Computed values

When monoclinic CN4Zr2 [P21/c, #14] is calculated with r²SCAN, the E_f is -1.19 eV per atom.
We ran r²SCAN on monoclinic BiO2Pd [P21/m, #11] and found that its E_f is -0.78 eV per atom.
Experimentally, AgInSe2 (I-42d) has a formation enthalpy of -241.8 kJ/mol, or -0.6265 eV/atom. When CuAu-ordered AgInSe2 is calculated with r2SCAN+rVV10, the E_f is -0.49 eV per atom.
We ran r2SCAN+D4 on Bi3O2S2I [I4mm] and found that its E_f is -0.89 eV per atom.